Simulation summary

PET-OMAD-S (machine-learned potential) run on Rb3NaAuICl2 (Pm), +1.5% shear strain between [100] and [010] (remark: without LO-TO splitting) finished: highest-frequency Γ mode without LO–TO splitting = 147 cm-1
DFT (r2SCAN) run on HgAl2Se4 (P-42m) finished: computed VBM–CBM gap = 1.42 eV